Calculated properties

Task: estimate the DFT (r2SCAN) result for DyRhZn (space group Pnma).
Answer: shear modulus 33 GPa and Young's modulus 90 GPa

Q: What does DFT (r2SCAN) give for tetragonal ordered ScMg$_{0.75}$Zn$_{0.25}$ (space group P4/mmm)?
A: The shear modulus is 32 GPa and the Young's modulus is 80 GPa.

Task: estimate the r²SCAN+rVV10 result for monoclinic Hg$_3$TeS$_2$ (space group Cc).
Answer: shear modulus 13 GPa and Young's modulus 36 GPa

Task: estimate the DFT (r2SCAN) result for Cu6GeWS8 (space group P63mc).
Answer: shear modulus 29 GPa and Young's modulus 75 GPa

Q: What does DFT (r2SCAN) give for trigonal Ga$_2$TcSc$_3$ (space group P-3m1)?
A: The shear modulus is 62 GPa and the Young's modulus is 156 GPa.

Q: What does DFT (r2SCAN) give for rhombohedral WSi$_{15}$N$_{32}$ (space group R-3)?
A: The shear modulus is 331 GPa and the Young's modulus is 751 GPa.

Task: estimate the DFT (PBEsol) result for orthorhombic ordered TiGe$_{1.5}$Si$_{0.5}$ (space group C222$_1$).
Answer: shear modulus 100 GPa and Young's modulus 240 GPa

Q: What does DFT (r2SCAN) give for orthorhombic ordered Hf$_{0.5}$Ti$_{0.5}$TaB$_2$ (space group Pmm2)?
A: The shear modulus is 197 GPa and the Young's modulus is 467 GPa.

Q: What does r²SCAN+rVV10 give for orthorhombic Hf$_3$Se (space group Cmcm)?
A: The shear modulus is 53 GPa and the Young's modulus is 140 GPa.

Task: estimate the r²SCAN+rVV10 result for tetragonal RbAgSn$_3$ (space group I4mm).
Answer: shear modulus 14 GPa and Young's modulus 38 GPa

Q: What does DFT (r2SCAN) give for cubic Fe$_3$Ir$_{13}$ (space group Im-3m)?
A: The shear modulus is 185 GPa and the Young's modulus is 465 GPa.

Q: What does DFT (r2SCAN) give for orthorhombic K$_2$EuWO$_4$(PO$_4$) (space group Ibca)?
A: The shear modulus is 22 GPa and the Young's modulus is 59 GPa.